Q: What does DFT (r2SCAN) give for the (10-10) surface of SrAgCu2Sb2 (space group P-3m1) (3.8 Å film)?
A: The surface energy per unit area is 0.81 J/m².

Q: What does optB88-vdW give for the (11-20) surface of YZrHCl (space group R3m) (5.3 Å film) (remark: doubtful: it includes the strain energy of another functional's geometry)?
A: The surface energy per unit area is 0.92 J/m².

Task: estimate the DFT (PBEsol) result for the (11-20) surface of ScInS2 (space group R-3m) (7.4 Å film).
Answer: surface energy per unit area 0.65 J/m²

Task: estimate the vdW-DF-C09 result for a (110) slab of AuLa₂P₂O (space group C2/m) (11.9 Å thick layer) (remark: doubtful: it includes the strain energy of another functional's geometry).
Answer: surface energy per unit area 1.43 J/m²